At the optB86b-vdW level, Au_Pt in RuPtAl₂ in P4/mmm (on 1 of 8 sublattice sites) shows a density of states within about 0.4 eV of the Fermi energy of 0.241 states/eV per atom. According to r2SCAN+D3(BJ)-ATM, the (101̄0) facet of Sc₃Zn₄Si₂ in P6̄2m (16.7 Å thick) has a vacuum work function of 3.38 eV. According to DFT (r2SCAN), Cl substituting for S (4-fold site) in NaAsS2 in Cc (1 in 16) (remark: doubtful: the result may have an error that comes from the set-up or the analysis) has an average distance from the dopant site to its 2 nearest neighbors of 2.604 Å. According to r2SCAN+rVV10, the (100) facet of CrSnO₄ in I4̄m2 (7.6 Å thick) has an ionization potential of 5.86 eV. According to PET-MAD-S 1.6 (machine-learned potential), the (110) surface of Ag3Cu2 in P4mm (8.1 Å film) has an E_surf of 1.19 J/m2. At the DFT (LDA) level, the (110) facet of MgCuP in F4̄3m (10.2 Å thick) shows an E_vac − E_CBM of 3.85 eV. At the PET-MAD-S 1.6 (machine-learned potential) level, Br substituting for Se in CuIn2AsSe2 in I-4m2 (1 in 10) shows a substitutional energy of 0.22 eV. According to rev-vdW-DF2, the (100) surface of Sc2Pd2Sn in P4/mbm (3.7 Å film) has a calculated E_g of 0.00 eV. According to DFT (r2SCAN), v_Ge× in Zr₄GaGeC₂ in P6̄m2 (supercell of 32 atoms) has an average outward movement of the atoms coordinating the defect site of -0.022 Å and a greatest distance moved by any host atom of 0.129 Å. According to DFT (LDA), the (100) facet of Sr₃AsSb in Pmmn (4.7 Å thick) has a calculated E_g of 0.22 eV. According to DFT-PBEsol, Nb₅VMo₆Si₄ in C2 has a density of states within about 0.4 eV of the Fermi energy of 0.468 states/eV per atom and an alloy formation enthalpy from the R32 parent compounds V₃Mo₃Si₂ and Nb₃Mo₃Si₂ of 10.60 meV atom⁻¹. At the DFT (r2SCAN) level, Ag₄Ni₅ in C2/m shows an E_form of 0.17 eV/atom. At the DFT-PBEsol level, the (100) facet of CaNi₂Ga₂ in P4/nmm (8.2 Å thick) shows a density of states within about 0.2 eV of the Fermi energy of 0.569 states/eV per atom. According to mBEEF, Se substituting for O (site 1 of 8) in HfNb2TiO8 in Pm (1 in 16) (remark: doubtful: the average over energy may be far from the value at the Fermi level itself, and can even change the other way) has a density of states within about 0.4 eV of the Fermi energy of 0.257 states/eV per atom. According to SevenNet-0 (machine-learned potential), CrCoPt₂ in I4/mmm (remark: not the ground state) has an isotropic shear modulus μ (Hill approximation) of 61.32 GPa, an aggregate Young's modulus Y (VRH) of 165.5 GPa, a C11 of 230.8 GPa, a C12 of 171.3 GPa, a C13 of 149.8 GPa and a C33 of 246.3 GPa. At the TASK level, Cs₂RbI₃Br₆ in C2/m shows a calculated E_g of 2.63 eV. According to DFT-PBEsol, the (010) surface of CdZn4Se2Te3 in Cm (6.3 Å film) has an ionization potential of 5.38 eV. At the DFT-PBEsol level, N_C in Sc₂RuAgC in P4/mmm (on 1 of 6 sublattice sites) shows a density of states within about 0.4 eV of the Fermi energy of 0.504 states/eV per atom. According to DFT (r2SCAN), the (110) facet of WSnS₃Se in Imm2 (15.3 Å thick) has a density of states within about 0.2 eV of the Fermi energy of 0.325 states/eV per atom. According to DFT (r2SCAN), the (100) facet of VPtGa in I4mm (9.7 Å thick) has an average nearest-neighbour interatomic distance of 2.516 Å, a height difference between the highest and lowest nuclei in the film of 8.392 Å and a shortest nearest-neighbor distance of 2.224 Å. At the PBEsol+DMFT level, Ir substituting for Co (site 3 of 4) in Ta3NbCo8 in P3m1 (1 in 24) shows a largest paramagnetic-state d-shell local moment at long times of 0.299 μB and a largest unscreened (instantaneous) d-shell local moment of 1.748 μB. According to hybrid DFT (HSE06), H substituting for O in SrCa2TeO6 in R-3 (1 in 18) has a calculated largest energy gap near the Fermi level of 2.457 eV, a calculated HOMO-LUMO energy gap ΔE_HL of 1.476 eV, a net spin magnetic moment per cell of 1 μB and a largest on-site spin moment of 0.139 μB. According to DFT (r2SCAN), Zn substituting for As (9-fold site) in CaRh6As4 in P-6m2 (1 in 12) has a density of states within about 0.4 eV of the Fermi energy of 0.462 states/eV per atom. According to r2SCAN+D3(BJ), C_Zn in sphalerite zinc selenide (on 1 of 16 sublattice sites) has a calculated largest energy gap near the Fermi level of 1.551 eV and a calculated HOMO-LUMO energy gap ΔE_HL of 1.551 eV. In the lab, undoped ZnSe (F-43m) shows a band gap of 2.6 eV (0 K).